First-principles data

crystal, symmetry, theory, shear modulus [GPa], Young's modulus [GPa]
LiIn2Ga2As3Se2, #119, r²SCAN+rVV10, 26, 67